DFT results

hexagonal La2O3 (P-3m1), Mn on La's site, charge +1, spin 3/2, about Cs symmetry, nucleus: La with 7 O at 2.37 to 2.70 Å, 3.91 Å from the atom with the most spin, mean of 2 alike by PBEsol on HSE06 geometries (remark: hardly checked against measurements for such a metal; this charge is never the stable one; the isotropic part lacks core polarization) => isotropic hyperfine constant a_iso of ¹³⁹La 0.54 MHz, axial component T of the ¹³⁹La A-tensor (A∥ = a_iso + 2T) -0.24 MHz